Within r2SCAN+rVV10, SnSe3 (P21/m, no. 11) is found to have a ρ of 5.42 g/cc, an E_compound − E_competing phases of 153 meV per atom, a crystal binding energy relative to isolated atoms of 3.07 eV per atom and an electronic DOS g(E_F) of 0.14 per eV per atom.
Within r2SCAN, Fe7Ni5 (Cmmm, no. 65) is found to have a volume per atom of 11.4 Å^3/atom.
Within r2SCAN, K3Ta3O6(BO3)2(0001) surface (P-62m, no. 189) is found to have a γ_surf of 0.74 J/m2.
NbV2C2 (R-3m, no. 166) was studied in r2SCAN, where its ρ_ph(300 K) along the best-conducting direction (r2SCAN, SOC-corrected where applicable) equals 16.10 micro-ohm cm.